DFT results

We ran r²SCAN on ScZr<sub>5</sub>In<sub>2</sub> (#55) and found that its bandwidth of hyperbolic dispersion is 0.00 eV and its mean ε2 over 800–2500 nm (interband only, no Drude term) is 51. We ran r²SCAN on RhZn<sub>3</sub> (#59) and found that its bandwidth of hyperbolic dispersion is 0.00 eV and its mean ε2 over 800–2500 nm (interband only, no Drude term) is 32.